[AM05] Cs3La3Si2I4 (Cc), neutral silicon vacancy (site 1 of 2), 24-atom simulation cell: total magnetic moment per cell = 1.998 μ_B, largest local magnetic moment (spin contribution) = 0.519 μ_B
[r2SCAN meta-GGA] Mg2GeHfO6 (R3), bismuth replacing hafnium, 1 out of 4: total magnetic moment per cell = 1 μ_B, largest local magnetic moment (spin contribution) = 0.185 μ_B